DFT results

amorphous In-Zn oxide (In:Zn = 1:5), O atom (bonded to 4 Zn; 2.72 Å from the defect) at interstitial H (charge -1; as a hydroxyl; nearest metals Zn at 2.4 Å, Zn at 2.4 Å, Zn at 2.4 Å, Zn at 2.6 Å and Zn at 2.7 Å) by HSE06 on r2SCAN geometries (remark: such values missed their lab check; a learned potential made the glass; metals trap two of the electrons, and in HSE06 such forms are almost never as stable as charge +1; includes a lasting rearrangement of the glass) => ¹⁷O quadrupolar coupling constant C_Q -2.19 MHz